Computed values

tetragonal Sr<sub>2</sub>Rh<sub>4</sub>Bi<sub>3</sub>Sb (P-4m2) by r2SCAN => log moment slope with log volume 1.92, hydrostatic bulk modulus 89.3 GPa
monoclinic PoI<sub>2</sub>Br<sub>6</sub> (C2/c) by r2SCAN+rVV10 => energy above hull 33 meV/atom, cohesive energy 1.87 eV/atom, density 4.55 g/cm³, formation energy with spin-orbit coupling -0.242 eV/atom
orthorhombic LaMnInSe<sub>3</sub> (Pnma) by r2SCAN+rVV10 => volume 26.8 Å³/atom
tetragonal IrPtAg (P4/nmm) by r2SCAN => absorption of a small sphere in water (400 to 700 nm) 11 μm²/μm³, absorption of a small sphere in water (700 to 1350 nm) 2.3 μm²/μm³